DFT results

formula & symmetry & system & method & remark & result \\
\hline
IrSn intermetallic & P$\bar{3}$m1, no. 164 & substitutional sodium impurity at the tin site (NaSn), 1 in 18 & r2SCAN+SOC & - & density of states within about 0.4 eV of the Fermi level 0.457 states/eV per atom \\
Sc$_3$RhAl$_3$Sn$_2$ intermetallic & - & (10$\bar{1}$0)-oriented slab, about 12 Å thick (on the ordered crystal's own axes), with Lu for the outermost Sc & DFT (PBEsol) & - & mean distance to the nearest neighbour 2.681 Å; height between the outermost atoms 10.65 Å; distance from a replaced site to the nearest atom of the rest of the film 2.727 Å \\
Na$_2$HfI$_6$ (sodium hafnium iodide) & - & two-dimensional structure & DFT (PBEsol) & - & electron affinity 4.1 eV \\
Mg$_{14}$GaSn intermetallic & Amm2, no. 38 & neutral interstitial hydrogen atom (H$_\text{i}$), 32-atom cell & LAK & - & density of states within about 0.4 eV of the Fermi level 0.347 states/eV per atom \\
Mn$_2$AlSi (manganese aluminum silicide) & P4/mmm, no. 123 & - & MS-PBEl & - & density of states within about 0.2 eV of the Fermi level 0.709 states/eV per atom; mean Fermi velocity 3.050 10⁵ m/s; spin polarisation near the Fermi level -79.87 %; largest spin moment on one atom 1.339 μB \\
Ta$_2$Mo intermetallic & C2/m, no. 12 & (100) surface, 4.0 Å film & HSE06 hybrid DFT & - & work function 4.1 eV \\
Ba$_2$MgF$_6$ (barium magnesium fluoride) & I4/mmm, no. 139 & (100) surface, 6.0 Å film & HSE06 hybrid DFT & - & calculated band gap 7.8 eV \\
WPt$_6$Cu intermetallic & P4/mmm, no. 123 & substitutional palladium impurity at the platinum site (PdPt) (next to 4 Cu and 8 Pt), 1 in 24 & r2SCAN+rVV10 & - & substitution energy 0.0 eV \\
Co$_2$Cu$_5$ intermetallic & C2/m, no. 12 & (001) surface, 7.6 Å film & r2SCAN+rVV10 & - & net magnetic moment 0.6 μB per atom \\
Ni$_5$Ge (nickel germanide) & C2/m, no. 12 & (100) surface, 14.7 Å film & HISS & - & calculated band gap 0.0 eV \\
Hg$_3$STe$_2$ & C2, no. 5 & - & DFT-LDA & doubtful: it includes the strain energy of another functional's geometry & formation energy -0.1 eV per atom \\
Ba$_2$HfOS$_3$ & Immm, no. 71 & (010) surface, 5.0 Å film & r2SCAN meta-GGA & - & electron affinity 1.8 eV \\
Nb$_3$CoRu$_2$Si$_3$ (niobium cobalt ruthenium silicide) & Amm2, no. 38 & - & DFT (PBEsol) & doubtful: the cell and its end members may not have kept one structure & energy of mixing from NbRuSi and NbCoSi in the P-62m structure 3.168 meV/atom \\
Co$_2$Cu$_5$Al intermetallic & R$\bar{3}$m, no. 166 & substitutional nickel impurity at the cobalt site (NiCo), 12.5% Ni & DFT (PBEsol) & - & density of states within about 0.4 eV of the Fermi level 0.692 states/eV per atom; spin polarisation near the Fermi level -44.64 %; net spin moment of the cell 11.58 μB; largest spin moment on one atom 1.625 μB \\
NbNiB (niobium nickel boride) & P$\bar{6}$2m, no. 189 & substitutional iron impurity at the nickel site (FeNi), 1 in 9 & PBEsol+DMFT & - & largest lasting moment of a d shell in the paramagnet 0.812 μB; largest instantaneous moment of a d shell 1.892 μB \\
La$_4$AlSbSeS & P$\bar{1}$, no. 2 & - & MACE-MPA-0 (machine-learned potential) & - & volume 30 Å³ per atom \\